DFT results

At the SOGGA level, cubic HfNi3 (Pm-3m) (in the unit cell of HfIr3) (remark: doubtful: the average over energy may be far from the value at the Fermi level itself, and can even change the other way) shows a density of states within about 0.2 eV of the Fermi energy of 0.585 states/eV per atom.
At the DFT (LDA) level, ZrNb2N (P4/nmm) (remark: doubtful: the average over energy may be far from the value at the Fermi level itself, and can even change the other way) shows a density of states within about 0.2 eV of the Fermi energy of 0.746 states/eV per atom.
According to DFT (LDA), Au2AgSn2 (P-3m1) (on the lattice of Pd2AgSn2) (remark: doubtful) has a density of states within about 0.2 eV of the Fermi energy of 0.327 states/eV per atom.
According to optB88-vdW, orthorhombic palladium diarsenide (Pnnm) has a density of states within about 0.2 eV of the Fermi energy of 0.376 states/eV per atom.
According to r2SCAN+D3(BJ), D022 niobium trialuminide has a density of states within about 0.2 eV of the Fermi energy of 0.144 states/eV per atom.
At the r2SCAN+SOC level, cubic CrV3 (Fm-3m) (in the unit cell of V3Mo) (remark: doubtful: the run may have ended in a false, metastable or unconverged electronic or spin state) shows a density of states within about 0.2 eV of the Fermi energy of 1.230 states/eV per atom, a maximum site-projected spin moment of 1.104 μB and a largest magnitude of the atomic orbital moment μL of 0.020 μB.
According to SCAN+rVV10, tetragonal Cu2RhTi (I4/mmm) has a density of states within about 0.2 eV of the Fermi energy of 0.401 states/eV per atom and a ⟨vF⟩ of 4.097 10⁵ m/s.
At the DFT-r2SCAN level, orthorhombic ordered BaMg0.5Cd1.5Ge2 (C222) (biaxially strained by +0.5% in the (001) plane) (remark: doubtful) shows a density of states within about 0.2 eV of the Fermi energy of 0.290 states/eV per atom.
According to LAK, tetragonal NbTi2 (I4/mmm) has a density of states within about 0.2 eV of the Fermi energy of 1.867 states/eV per atom and a ⟨vF⟩ of 2.649 10⁵ m/s.
According to DFT-r2SCAN, FeCu4S4 (I-42m) (at 3 GPa) has a density of states within about 0.2 eV of the Fermi energy of 0.304 states/eV per atom, a spin polarization near EF of 94.35 % and a maximum site-projected spin moment of 3.230 μB.
According to PBEsol+SOC, tetragonal Al2Co2Ti (I4/mmm) (pressure: 4 GPa) has a density of states within about 0.2 eV of the Fermi energy of 0.858 states/eV per atom, a maximum site-projected spin moment of 1.250 μB and a largest magnitude of the atomic orbital moment μL of 0.043 μB.
According to optB88-vdW, orthorhombic AsHfP2Ta2 (Amm2) (in the unit cell of Ta2NbAsP2) has a density of states within about 0.2 eV of the Fermi energy of 0.667 states/eV per atom.
According to BLYP, tetragonal Ag2FePd3 (P4/mmm) has a density of states within about 0.2 eV of the Fermi energy of 0.711 states/eV per atom, a spin polarization near EF of -57.28 % and a maximum site-projected spin moment of 3.166 μB.
At the DFT-HSE06 level, ReB2-type ruthenium diboride (P63/mmc) shows a density of states within about 0.2 eV of the Fermi energy of 0.227 states/eV per atom.
According to DFT-HSE06, rhombohedral AgInLaPd (R3m) has a density of states within about 0.2 eV of the Fermi energy of 0.692 states/eV per atom and a ⟨vF⟩ of 4.836 10⁵ m/s.
According to DFT-r2SCAN, cubic C4V3Zr (Pm-3m) has a density of states within about 0.2 eV of the Fermi energy of 0.544 states/eV per atom, a Hill shear modulus of 195.3 GPa, a modulus of elasticity (Hill average) of 474.8 GPa, a stiffness matrix element C11 of 565.6 GPa, a stiffness matrix element C12 of 133.8 GPa and a stiffness matrix element C44 of 182.8 GPa.
According to mBEEF, MgPt5 (Cmmm) (+0.75% uniaxial strain along [100]) has a density of states within about 0.2 eV of the Fermi energy of 0.737 states/eV per atom.
At the DFT-HSE06 level, orthorhombic SnTa5 (Cmmm) shows a density of states within about 0.2 eV of the Fermi energy of 0.458 states/eV per atom, a Hill shear modulus of 81.56 GPa, a modulus of elasticity (Hill average) of 215.0 GPa, a Poisson's ratio (Hill) of 0.318, a longitudinal wave velocity of the polycrystalline aggregate of 4.464 km/s and a polycrystalline transverse sound velocity of 2.305 km/s.
At the DFT (LDA) level, orthorhombic Fe2IrRuSn4Sr2 (C222) (in the unit cell of Sr2IrRuFe2Ge4) shows a density of states within about 0.2 eV of the Fermi energy of 0.938 states/eV per atom, a spin polarization near EF of -49.17 % and a maximum site-projected spin moment of 0.991 μB.
At the DFT-r2SCAN level, orthorhombic AuBa2Cu (Amm2) shows a density of states within about 0.2 eV of the Fermi energy of 0.722 states/eV per atom, a ⟨vF⟩ of 4.272 10⁵ m/s, a direction-averaged ωp of 3.557 eV and an orientation-averaged ρλ product of 19.38 10⁻¹⁶ Ω m².
At the r2SCAN+SOC level, cubic trimolybdenum phosphide (Pm-3n) (remark: doubtful) shows a density of states within about 0.2 eV of the Fermi energy of 0.511 states/eV per atom.
According to HSEsol, cubic Cr2VW (Fm-3m) has a density of states within about 0.2 eV of the Fermi energy of 0.476 states/eV per atom and a ⟨vF⟩ of 6.266 10⁵ m/s.
At the DFT-r2SCAN level, AgCuZn4 (C2/m) shows a density of states within about 0.2 eV of the Fermi energy of 0.201 states/eV per atom, a direction-averaged ωp of 8.835 eV and an orientation-averaged ρλ product of 9.268 10⁻¹⁶ Ω m².
At the DFT-PBEsol level, tetragonal S5Sn4 (I4/m) ((110)-plane biaxial strain: +2.4%, cell clamped out of plane) shows a density of states within about 0.2 eV of the Fermi energy of 0.452 states/eV per atom, a strain-induced change in total energy of 10.17 meV atom⁻¹ and a mean in-plane stress (negative in compression) of 2.691 GPa.
At the DFT-r2SCAN level, TiTaAl2 (P2/m) shows a density of states within about 0.2 eV of the Fermi energy of 0.828 states/eV per atom and a ⟨vF⟩ of 2.906 10⁵ m/s.
According to DFT-HSE06, La2NiSi3 (Pmm2) has a density of states within about 0.2 eV of the Fermi energy of 0.294 states/eV per atom.
At the HISS level, ScPt2Zn (I4/mmm) (-2.25% uniaxial strain along [100], other dimensions held) shows a density of states within about 0.2 eV of the Fermi energy of 0.223 states/eV per atom, a ⟨vF⟩ of 9.596 10⁵ m/s, a strain-induced change in total energy of 6.484 meV atom⁻¹ and a uniaxial stress (tension positive) of -6.021 GPa.
According to DFT-HSE06, VMoN (P4/nmm) has a density of states within about 0.2 eV of the Fermi energy of 0.363 states/eV per atom.
At the OFR2 level, HfZrCo2Zn (Imm2) (+2.25% uniaxial strain along [010], other dimensions held) shows a density of states within about 0.2 eV of the Fermi energy of 0.888 states/eV per atom, a strain-induced change in total energy of 5.602 meV atom⁻¹ and a uniaxial stress (tension positive) of 5.734 GPa.
At the DFT-PBEsol level, NiGeO3 (R3c) (on the lattice of NiSnO3) shows a density of states within about 0.2 eV of the Fermi energy of 0.157 states/eV per atom, a spin polarization near EF of 78.55 % and a maximum site-projected spin moment of 1.565 μB.
According to rVV10, monoclinic P2SiTi (Pm) has a density of states within about 0.2 eV of the Fermi energy of 0.070 states/eV per atom.
At the DFT-HSE06 level, rhombohedral AgAl2Ba (R-3m) shows a density of states within about 0.2 eV of the Fermi energy of 0.635 states/eV per atom and a ⟨vF⟩ of 4.795 10⁵ m/s.